Simulation summary

aluminum monoselenide in R-3m | AFQMC | cohesive energy of the solid 3.973 eV atom⁻¹
La6Zn4AlIn in I4/mmm | r2SCAN | heat of formation -0.38 eV atom⁻¹
ZnGa2Se2S2 in C2 | r2SCAN | directionally averaged hole effective mass (harmonic mean) 0.440 m_0 | highest Γ-point phonon frequency of the simulation cell 340.1 cm-1 | ΔE_mix vs. I-42m ZnGa2Se4 and I-42m ZnGa2S4 4.266 meV atom⁻¹
TiNb4 in R-3m | MACE-MPA-0 (machine-learned potential) | compression modulus 142 GPa
YHfSb in P4/nmm | vdW-DF3-opt1 | heat of formation -0.79 eV atom⁻¹
TaPt2Ag in I4/mmm | HSE06 | θD^el 301.4 K
SrAg2SiSe4 in I-42m, on the lattice of BaAg2SiSe4 | r2SCAN | theoretical energy band gap 0.63 eV
Ti2Ge in I4/mmm | BEEF-vdW | basal-plane ρλ 29.03 10⁻¹⁶ Ω m² | ρλ product along [001] 14.79 10⁻¹⁶ Ω m²
Ti2RuPtGa2 in P-6m2 | SevenNet-l3i5 (machine-learned potential) | C11 190.4 GPa | C12 207.8 GPa | C13 109.8 GPa | C33 215.6 GPa | C44 -4.35 GPa
Ga3Al2P2Sb3 in R3m, +1% biaxial strain in the (0001) plane | HSE06 | theoretical lowest direct band-gap energy E_dir 0.821 eV | energy relative to the unstrained structure 2.323 meV atom⁻¹ | half-trace of the in-plane stress tensor (compression negative) 1.444 GPa
MgHgS2 in C2/m | r²SCAN0 | theoretical lowest direct band-gap energy E_dir 4.144 eV
In4NSbPAs in Cm, +0.75% uniaxial strain along [010] | rSCAN | theoretical energy band gap 0.00 eV